Simulation summary

[r2SCAN+rVV10] wurtzite BeO with Zn on 50% of the cation sites, stress-free, one quasi-random Be24Zn24O48 cell: crystallographic density = 4.873 g/cc, effective polar phonon wavenumber perpendicular to c = 507 1/cm, effective polar phonon frequency along the c axis = 490 1/cm
[r2SCAN+rVV10] monoclinic (P21/c) HfO2 with Gd on 12.5% of the cation sites, Si on 6.25% of the cation sites and compensating vacancies on 3.12% of the O sites, stress-free, one quasi-random Hf26Gd4Si2O62 cell: crystallographic density = 9.275 g/cc, effective polar phonon wavenumber = 338 1/cm
[r2SCAN+rVV10] tetragonal (P42/nmc) ZrO2 with Sb on 18.8% of the cation sites and compensating vacancies on 4.69% of the O sites, stress-free, one quasi-random Zr26Sb6O61 cell (remark: the tetragonal cell is distorted, and is tetragonal only on average): crystallographic density = 6.107 g/cc, effective polar phonon wavenumber = 254 1/cm
[DFT-PBEsol] TaN in No. 187, random distribution of Cl on the N sublattice, 11.8 per 100 lattice sites, or 24% of the N sites (remark: the lattice partly rebuilt itself on relaxing; a cell changed shape, which a film might not allow; not fully relaxed): volumetric mass density = 13.9 g/cc, ΔV/V0 vs. the defect-free crystal with equal site count (uncertainty ≥ 0.5 percentage points) = 12.2 %
[rev-vdW-DF2] solid Al(C12H28NSi2)2(Me) (C12H28NSi2 has SMILES CC(C)(C)C(=C[Si](C)(C)C)[N-][Si](C)(C)C), molecular crystal, space group P21/c, 4 formula units per primitive cell: dens. = 1.054 g/cc, unique-axis lattice constant = 20.083 Å
[r2SCAN+rVV10] Mg and Ta co-doped wurtzite AlN (16.7% and 8.33% of cation sites, respectively), (0001) film at -2% biaxial strain, one quasi-random Al36Mg8Ta4N48 cell: crystallographic density = 4.134 g/cc, effective polar phonon wavenumber perpendicular to c = 659 1/cm, effective polar phonon frequency along the c axis = 600 1/cm
[r2SCAN+rVV10] Pca2₁ ZrO2 with In on 3.12% and Ta on 3.12% of the cation sites, stress-free, one quasi-random Zr30InTaO64 cell: crystallographic density = 6.218 g/cc, effective polar phonon wavenumber = 305 1/cm
[r2SCAN+rVV10] P21/c phase of ZrO2, clamped to the polar phase's (101) plane at -3% biaxial strain, in its own lowest orientation (remark: the monoclinic phase is strongly distorted): crystallographic density = 5.862 g/cc, effective polar phonon wavenumber = 309 1/cm
[r2SCAN+rVV10] monoclinic Hf0.5Zr0.5O2 (P21/c) alloyed with Ti at 6.25% of the metal sites, clamped to the polar phase's (001) plane at -1% biaxial strain, in its own lowest orientation, one quasi-random Hf15Zr15Ti2O64 cell: crystallographic density = 7.951 g/cc, effective polar phonon wavenumber = 351 1/cm
[r2SCAN+rVV10] Li and Nb co-doped wurtzite GaN (16.7% and 16.7% of cation sites, respectively), stress-free, one quasi-random Ga32Li8Nb8N48 cell: crystallographic density = 5.446 g/cc
[r2SCAN+rVV10] monoclinic Hf0.5Zr0.5O2 (P21/c) alloyed with Ti at 12.5% of the metal sites, stress-free, one quasi-random Hf14Zr14Ti4O64 cell: crystallographic density = 7.625 g/cc, effective polar phonon wavenumber = 335 1/cm
[DFT-PBEsol] NiSi2 in amorphous form, melt-quenched (remark: a learned potential made the glass): mass-to-volume ratio m/V = 4.65 g/cc, volume change from the Fm-3m crystal with as many atoms (uncertain by 0.5 points or more) = 4.7 %
[r2SCAN+rVV10] ZnO (wurtzite), Mg content 16.7% of cation sites, (0001) film at 0% biaxial strain, one quasi-random Zn40Mg8O48 cell: crystallographic density = 5.284 g/cc, effective polar phonon wavenumber perpendicular to c = 423 1/cm, effective polar phonon frequency along the c axis = 395 1/cm
[DFT-PBEsol] WSi2 in No. 139, randomly distributed H interstitials, 5.8 per 100 lattice sites: volumetric mass density = 9.81 g/cc, ΔV/V0 vs. the defect-free crystal with equal site count (uncertainty ≥ 0.5 percentage points) = 1.5 %
[r2SCAN+rVV10] o-HfO2 (Pca2₁, polar), (111) film at +1% biaxial strain: crystallographic density = 10.436 g/cc, effective polar phonon wavenumber = 302 1/cm
[DFT-PBEsol] Al5Mo in No. 167, random distribution of Mo on the Al sublattice, 6.2 per 100 lattice sites, or 8% of the Al sites: volumetric mass density = 4.70 g/cc, ΔV/V0 vs. the defect-free crystal with equal site count (uncertainty ≥ 0.5 percentage points) = -0.2 %
[r2SCAN+rVV10] wurtzite ZnO with Mg on 66.7% of the cation sites, stress-free, one quasi-random Mg32Zn16O48 cell: crystallographic density = 3.826 g/cc, effective polar phonon wavenumber perpendicular to c = 486 1/cm, effective polar phonon frequency along the c axis = 431 1/cm
[DFT-PBEsol] IrAl in No. 221, randomly distributed N interstitials, 6.1 per 100 lattice sites, begun on the site that a DFT search chose (remark: the interstitials may not be on their most stable site; many interstitials left their starting site; a cell changed shape, which a film might not allow; not fully relaxed): volumetric mass density = 13.1 g/cc, ΔV/V0 vs. the defect-free crystal with equal site count (uncertainty ≥ 0.5 percentage points) = 4.5 %
[r2SCAN+rVV10] AlN (wurtzite), Sc content 25% of cation sites, (0001) film at -1% biaxial strain, one quasi-random Al36Sc12N48 cell: crystallographic density = 3.400 g/cc, effective polar phonon wavenumber perpendicular to c = 639 1/cm, effective polar phonon frequency along the c axis = 539 1/cm
[r2SCAN+rVV10] t-phase HfO2 (P42/nmc) with 6.25% Gd (cation-site basis) and 1.56% compensating O vacancies (O-site basis), clamped to the polar phase's (001) plane at -1% biaxial strain, in its own lowest orientation, one quasi-random Hf30Gd2O63 cell (remark: the tetragonal cell is distorted, and is tetragonal only on average; the atoms moved further after the cell was relaxed, which leaves some stress): crystallographic density = 10.486 g/cc, effective polar phonon wavenumber = 212 1/cm
[DFT-PBEsol] TiSi2 in No. 70, anti-site disordering, long-range order parameter 0.74, where 1 is ordered and 0 random: volumetric mass density = 4.06 g/cc, ΔV/V0 vs. the defect-free crystal with equal site count (uncertainty ≥ 0.5 percentage points) = 2.9 %
[r2SCAN+rVV10] Mg and Ti co-doped wurtzite AlN (16.7% and 16.7% of cation sites, respectively), (0001) film at -3% biaxial strain, one quasi-random Al32Mg8Ti8N48 cell: crystallographic density = 3.446 g/cc, effective polar phonon wavenumber perpendicular to c = 660 1/cm, effective polar phonon frequency along the c axis = 600 1/cm
[DFT-PBEsol] HfN in No. 225, random distribution of Cl on the N sublattice, 2.9 per 100 lattice sites, or 6% of the N sites: volumetric mass density = 13.8 g/cc, ΔV/V0 vs. the defect-free crystal with equal site count (uncertainty ≥ 0.5 percentage points) = 2.7 %
[r2SCAN+rVV10] GaN (wurtzite), B content 4.17% of cation sites, (0001) film at 0% biaxial strain, one quasi-random Ga46B2N48 cell: crystallographic density = 6.116 g/cc, effective polar phonon wavenumber perpendicular to c = 562 1/cm, effective polar phonon frequency along the c axis = 541 1/cm
[r2SCAN+rVV10] polar orthorhombic (Pca21) ZrO2 with Ga on 6.25% of the cation sites and compensating vacancies on 1.56% of the O sites, (111) film at +3% biaxial strain, one quasi-random Zr30Ga2O63 cell (remark: the polar phase is strongly distorted): crystallographic density = 5.815 g/cc, effective polar phonon wavenumber = 275 1/cm
[r2SCAN+rVV10] tetragonal P42/nmc ZrO2 with Al and W substituting 12.5% and 6.25% of the cations, respectively, stress-free, one quasi-random Zr26Al4W2O64 cell (remark: the tetragonal cell is distorted, and is tetragonal only on average): crystallographic density = 6.046 g/cc, effective polar phonon wavenumber = 263 1/cm
[r2SCAN+rVV10] Pca2₁ HfO2 with Sc on 3.12% and Ta on 3.12% of the cation sites, stress-free, one quasi-random Hf30ScTaO64 cell: crystallographic density = 10.382 g/cc, effective polar phonon wavenumber = 311 1/cm
[r2SCAN+rVV10] AlN (wurtzite), In content 8.33% of cation sites, stress-free, one quasi-random Al44In4N48 cell: crystallographic density = 3.735 g/cc, effective polar phonon wavenumber perpendicular to c = 655 1/cm, effective polar phonon frequency along the c axis = 602 1/cm
[r2SCAN+rVV10] Ca and V co-doped wurtzite AlN (33.3% and 16.7% of cation sites, respectively), stress-free, one quasi-random Al24Ca16V8N48 cell: crystallographic density = 3.216 g/cc, effective polar phonon wavenumber perpendicular to c = 447 1/cm, effective polar phonon frequency along the c axis = 435 1/cm
[r2SCAN+rVV10] monoclinic (P21/c) ZrO2 with Al on 3.12% of the cation sites and Ta on 3.12% of the cation sites, stress-free, one quasi-random Zr30AlTaO64 cell: crystallographic density = 5.922 g/cc, effective polar phonon wavenumber = 347 1/cm
[r2SCAN+rVV10] monoclinic (P21/c) Hf0.5Zr0.5O2, clamped to the polar phase's (001) plane at -3% biaxial strain, in its own lowest orientation, one quasi-random Hf16Zr16O64 cell: crystallographic density = 8.331 g/cc, effective polar phonon wavenumber = 374 1/cm
[DFT-PBEsol] Ru in No. 194, randomly distributed B interstitials, 12.0 per 100 lattice sites: volumetric mass density = 11.9 g/cc, ΔV/V0 vs. the defect-free crystal with equal site count (uncertainty ≥ 0.5 percentage points) = 7.6 %